Crystal; Symmetry; Case; Method; Calculated band gap [eV]
Ti4GaGe; P-6m2, #187; cell parameters taken from Ti4GaSn; DFT (r2SCAN); 0.00
Mn2SnS4; Cmmm, #65; -; DFT (r2SCAN); 0.62
ordered Ga0.5Al0.5As0.5Sb0.5; Pmm2, #25; under 4.5 GPa pressure; hybrid DFT (HSE06); 0.96
CsLaSTe; R3m, #160; -; hybrid DFT (HSE06); 2.33
Sn3Zn3Te5Se; Cm, #8; -; hybrid DFT (HSE06); 0.54
Be2Cd3STe4; Imm2, #44; under 6 GPa pressure; HSEsol; 1.90
Zr2InN; R-3m, #166; -; HSE03; 0.00
ordered Hg0.75Zn0.25Te; Amm2, #38; under 2 GPa pressure; hybrid DFT (HSE06); 0.48